First-principles data

* film of tetragonal Ta4N5(001) on cubic CaSe(100): r2SCAN+rVV10 (remark: this method failed a lab check: work of separation) work of separation 0.78 J/m²